Mg₆PdAl₂ intermetallic (space group P6̄2m) / r2SCAN / mean atomic volume: 19.4 Å3/atom
La₄As₃ (lanthanum arsenide) (space group I4̄3d) / PBEsol / mean linear thermal expansion coefficient at 300 K (full QHA, PBEsol): 11.9 10⁻⁶/K / PBEsol percentage of the other modes' thermal expansion cancelled at 300 K by phonons that stiffen on expansion: 0.0 % / mismatch between the PBEsol mean linear thermal expansion coefficient over 300–1000 K and 8 × 10⁻⁶ K⁻¹: 3.8 10⁻⁶/K